Simulation summary

r²SCAN+rVV10 run on LuAuIn (P-62m) finished: net magnetic moment = 0.00 μB/atom
DFT-r2SCAN run on Tm3Ni2In4 (P-6) (remark: 4f moments left out) finished: net magnetic moment = 0.00 μB/atom